DFT results

Formula & Symmetry & System & Method & Mean Ti 2p3/2 binding energy with a core hole [eV] & Range of the Ti 2p3/2 binding energies over the sites [eV] \\
\hline
TiRuH3 & Cmcm & element: Ti & r2SCAN, with a core hole & 454.80 & 0.00 \\